Computed values

Si on Hf's site next to a vacancy of O in HfZrO4 in Pc (polar orthorhombic phase, Hf and Zr in alternate (001) planes, charge -1, spin 1/2, on the O site with 2 Hf and 1 Zr at a mean 2.11 Å, about C1 symmetry, nucleus: O with 1 Hf at 2.02 Å and 2 Zr at 2.03 to 2.10 Å, 3.1 Å from the atom with the most spin) was studied in HSE06, where its net p spin on the atom (in its PAW sphere) equals 0.005 electrons.
The (Ge$_{\mathrm{Zr}}$ + Y$_{\mathrm{Zr}}$) complex in m-zirconia (charge 0, spin 1/2, about C1 symmetry, nucleus: O with 3 Zr at 2.12 to 2.18 Å and 1 O at 2.20 Å, with the most spin) was studied in HSE06 (remark: a lower, rearranged state exists), where its net p spin on the atom (in its PAW sphere) equals 0.451 electrons.
Mg on B's site next to Mg on B's site in h-BN in P63/mmc (at the measured lattice, charge -1, spin 1/2, about C1 symmetry, nucleus: N with 1 B at 1.38 Å and 2 Mg at 1.92 to 2.00 Å, with the most spin) was studied in HSE06 (remark: this charge is never the stable one), where its net p spin on the atom (in its PAW sphere) equals 0.541 electrons.
Within HSE06, Co on Ti's site in rutile TiO2 in P42/mnm (charge +2, spin 3/2, about Cs symmetry, nucleus: O with 3 Ti at 1.91 to 2.01 Å, 4.36 Å from the atom with the most spin, mean of 2 alike) (remark: a lower, rearranged state exists) is found to have a net p spin on the atom (in its PAW sphere) of 0.013 electrons.
The (In$_{\mathrm{Hf}}$ + N$_{\mathrm{O}}$) complex in monoclinic hafnium oxide in P2$_1$/c, No. 14 (charge +3, spin 1/2, on the O site with 3 Hf at a mean 2.08 Å, about C1 symmetry, nucleus: O with 1 N at 1.34 Å, 2 Hf at 2.23 to 2.50 Å and 1 In at 2.25 Å, 1.34 Å from the atom with the most spin) was studied in HSE06, where its net p spin on the atom (in its PAW sphere) equals 0.130 electrons.
The (Al$_{\mathrm{Ge}}$ + Si$_{\mathrm{Ge}}$) complex in hexagonal germanium dioxide (charge +1, spin 1, about C1 symmetry, nucleus: O with 1 Si at 1.70 Å and 1 Al at 1.82 Å, 2.87 Å from the atom with the most spin) was studied in HSE06, where its net p spin on the atom (in its PAW sphere) equals 0.619 electrons.
The (B$_{\mathrm{Mg}}$ + Na$_{\mathrm{Mg}}$) complex in cubic magnesium oxide (MgO) in Fm-3m, No. 225 (charge -1, spin 1/2, about Cs symmetry, nucleus: O with 5 Mg at 1.96 to 2.05 Å, 2.76 Å from the atom with the most spin) was studied in HSE06, where its net p spin on the atom (in its PAW sphere) equals 0.017 electrons.
Within HSE06, C on N's site next to Mg on Al's site in wurtzite AlN in P63mc (charge +1, spin 1/2, about C1 symmetry, nucleus: N with 4 Al at 1.85 to 1.90 Å, 3.09 Å from the atom with the most spin) (remark: this charge is never the stable one) is found to have a net p spin on the atom (in its PAW sphere) of 0.028 electrons.
Within HSE06, the point defect Pt$_{\mathrm{Al}}$ in α-alumina in R-3c, No. 167 (charge -2, spin 1/2, about C1 symmetry, nucleus: O with 3 Al at 1.81 to 1.84 Å and 1 Pt at 2.01 Å, 2.01 Å from the atom with the most spin) (remark: this charge is never the stable one) is found to have a net p spin on the atom (in its PAW sphere) of 0.026 electrons.